According to DFT-PBEsol, Fe3 Ni5 [P2/m, monoclinic] has a ν_H of 0.305, a polycrystalline longitudinal sound velocity of 6.247 km/s, a shear sound speed (polycrystalline) of 3.307 km/s and a Debye temperature from elastic constants of 499.5 K.

At the hybrid DFT (HSE06) level, Sn3C [R-3m] shows a volume of 22.6 Å3/atom.

At the rVV10 level, ordered AlI0.5Cl0.5Br2 [P1, triclinic] (remark: doubtful: it relaxed to a cell whose proportions differ from the given one's by over 8%) shows a bulk modulus B_0 of 20 GPa.

According to BLYP, Nb1 Pt1 [P4/mmm, tetragonal] has an average DOS within approximately ±0.4 eV of the Fermi level of 0.662 states/eV per atom.

At the PET-MAD-S 1.6 (machine-learned potential) level, ordered CuAl0.5Ga0.5S0.5Te1.5 [P1, triclinic] shows a shear sound speed (polycrystalline) of 2.233 km/s and a Debye temperature from elastic constants of 254.3 K.

According to DFT-PBEsol, ordered Mo0.5W1.5Ta [Cmm2, orthorhombic] has a volume of 16.2 Å3/atom.

At the PBEsol+DMFT level, Cu1 Li1 O4 Sr2 [P4/mmm, tetragonal] shows a maximum dynamically screened moment of a d shell in the paramagnetic state of 0.017 μ_B and a largest equal-time local magnetic moment of any d shell of 0.805 μ_B.

According to HSE06+BSE, tetragonal perovskite SnTiO3 [P4mm, tetragonal] has a BSE refractive index at 589 nm of 2.675.

At the PET-OMat-S (machine-learned potential) level, Ni5 Sn1 [Cmmm, orthorhombic] shows a volume of 12.2 Å3/atom.

According to GAM, P2 Pb1 Zn1 [I-42d, tetragonal] (remark: doubtful: so small a gap may close between the k-points) has a calculated electronic band gap of 0.10 eV.

At the SG4 level, NiAs-type PtSn [P63/mmc] (+1.5% biaxial strain in the (0001) plane) (remark: without LO-TO splitting) shows a highest phonon wavenumber at q = 0 (without LO–TO splitting) of 197 1/cm.

According to DFT-PBEsol, Zn5InGe [P4/mmm] (on the lattice of Au5InGe) (remark: doubtful) has an average DOS within approximately ±0.2 eV of the Fermi level of 0.268 states/eV per atom.

At the evGW0@r2SCAN level, Cd2 S3 Zn1 [P63mc, hexagonal] shows a calculated electronic band gap of 2.55 eV.

According to vdW-DF-cx, wurtzite InP [P63mc] (+4.5% shear strain between [11-20] and [0001]) has a strain energy per atom of 4.109 meV per atom and a shear stress component of 1.115 GPa.

At the DFT-PBEsol level, Ti2InN [R3m] shows a resistivity–mean free path product in the basal plane of 15.19 10⁻¹⁶ Ω m² and a bulk resistivity × MFP, c direction of 21.14 10⁻¹⁶ Ω m².

According to DFT-PBEsol, Cu1 Ga2 Ru1 [Fm-3m, cubic] has a bulk modulus B_0 of 176 GPa.

According to PET-MAD-S 1.6 (machine-learned potential), Ag1 In1 Se4 Zn2 [I-42m, tetragonal] has a volume of 25.2 Å3/atom.

At the DFT (LDA) level, B1 S1 [P-3m1, trigonal] shows a frequency of the lowest Γ-point optical mode (negative values denote imaginary frequencies) of 205.0 1/cm.

At the rVV10 level, Bi1 F1 S1 [Pnma, orthorhombic] shows a formation energy of -1.43 eV atom⁻¹.

Experimentally, ZnS (F-43m) has a cohesive energy of 609 kJ/mol (zinc blende). At the AFQMC level, zinc-blende ZnS shows a cohesive energy (E_coh) of 3.209 eV atom⁻¹.

According to MACE-MPA-0 (machine-learned potential), Au1 La1 O2 [P63/mmc, hexagonal] has a volume of 16.6 Å3/atom.

According to SG4, ordered Ga0.5Al0.5As0.5Sb0.5 [Pmm2, orthorhombic] (remark: doubtful: the gap is so narrow that the bands may be crossed or inverted) has a calculated electronic band gap of 0.11 eV.

At the DFT (r2SCAN) level, L21 TiFe2Al shows a volume of 12.1 Å3/atom.

According to hybrid DFT (HSE06), Ag2 Pd1 Y3 [P4/mmm, tetragonal] (under an applied pressure of 1 GPa) has a frequency of the lowest Γ-point optical mode (negative values denote imaginary frequencies) of 57.29 1/cm.

At the hybrid DFT (HSE06) level, L12 Pt3In [Pm-3m, cubic] shows an average DOS within approximately ±0.2 eV of the Fermi level of 0.578 states/eV per atom and a mean Fermi speed of 4.975 10⁵ m/s.

According to vdW-DF3-opt1, Cu6 Pt1 Zn1 [P4/mmm, tetragonal] has an average DOS within approximately ±0.2 eV of the Fermi level of 0.290 states/eV per atom.

According to DFT-PBEsol, Mo3 Ta1 Ti2 [Cmmm, orthorhombic] (+2% [100] uniaxial strain) has a frequency of the lowest Γ-point optical mode (negative values denote imaginary frequencies) of 122.1 1/cm.

At the BLYP level, Ca1 N2 O4 Ta2 Zn1 [I-42m, tetragonal] (remark: doubtful: it includes the strain energy of another functional's geometry) shows a ΔH_mix relative to CaTaNO2 (I4/mcm) and ZnTaNO2 (I4/mcm) of -3.429 meV per atom.

At the DFT (LDA) level, MgScPtAg [F-43m] shows a volume of 16.7 Å3/atom.

According to EV93, Ac1 Cl1 S1 [F-43m, cubic] has a mean clamped-ion dielectric constant of 4.322, a long-wavelength index of refraction (isotropic average) of 2.079 and an optical birefringence (extraordinary minus ordinary) of 0.000.

At the DFT (LDA) level, Sc1 Si2 Y1 [Amm2, orthorhombic] shows a volume of 19.0 Å3/atom.

According to DFT-PBEsol, ordered Sc0.5In0.5WN3 [Pm, monoclinic] (biaxially strained by -1% in the (100) plane) has a calculated min. direct gap of 1.482 eV.